Zr6AgGa in Pm-3 was studied in rSCAN, where its density of states N(E) averaged over approximately E$_F$ ± 0.2 eV equals 0.919 states/eV per atom. Within WC, Hf3CB2 in I4/mmm is found to have a theoretical band-gap energy of 0.0 eV. Within HSE06, TiAu2 in I4/mmm is found to have a net magnetization of 0.3 μB per atom. Ga$_3$AlBAs$_5$ in R3m, #160 (on the lattice of Ga3AlBP5) was studied in PET-MAD-S 1.6 (machine-learned potential) (remark: without LO-TO splitting), where its top zone-centre optical mode equals 688 cm⁻¹. Within HSE06, La$_3$Ga in I4/mmm, #139 is found to have a theoretical band-gap energy of 0.0 eV. As measured, La3Ga (phase not stated) has a band gap of 0 eV (a metal, no gap). Within SevenNet-0 (machine-learned potential), TiPdIrAu in I-4m2 is found to have a mean atomic volume of 16 Å^3/atom. Within HSE06, Zn$_2$GeSiSbP$_3$ in P1, #1 (on the lattice of Zn2SnSiSbP3) is found to have a theoretical smallest direct gap of 1.483 eV. RbNaS in P4/nmm (+0.5% uniaxial strain along [001]) was studied in PBEsol, where its wavenumber of the lowest-lying optical phonon at the Brillouin zone centre (negative if imaginary) equals 65.27 cm⁻¹, its orientation-averaged phonon thermal conductivity at 300 K equals 1.493 W/m·K, its κ$_L$ perpendicular to c at 300 K equals 1.618 W/m·K, its lattice thermal conductivity parallel to c (300 K) equals 1.242 W/m·K and its lattice thermal conductivity (κ$_{xx}$ + κ$_{yy}$ + κ$_{zz}$)/3 at 300 K with one isotope per element equals 1.496 W/m·K. WPd3 in I4/mmm (at 10 GPa) was studied in r2SCAN, where its cell length a equals 3.803 Å, its unit-cell parameter c equals 7.876 Å, its D$_{calc}$ equals 14.67 g/cm³, its mean NN distance equals 2.689 Å, its shortest bond length from W to its first coordination sphere equals 2.689 Å and its d$_{max}$ from W to its first coordination shell equals 2.737 Å. Within PBEsol, AgIn$_2$Sn in Cm, #8 is found to have a cell length a of 5.727 Å, a length of lattice vector b of 3.256 Å, a unit-cell parameter c of 10.09 Å, a D$_{calc}$ of 8.143 g/cm³, a mean NN distance of 3.010 Å and a conventional-cell β of 98.57 °. Within r2SCAN, MgHg$_4$Se$_4$Te in I$\bar{4}$m2, #119 (+2.4% biaxial strain in the (001) plane) (remark: without LO-TO splitting) is found to have a top zone-centre optical mode of 269 cm⁻¹. Cs$_5$H$_3$F$_2$ in C2/m, #12 (-1.2% biaxial strain in the (001) plane) was studied in r2SCAN, where its mean atomic volume equals 29 Å^3/atom.